{"compound": "GaO3Rh", "space_group": "#194", "method": "r²SCAN", "magnetic moment [μB/atom]": 0.00}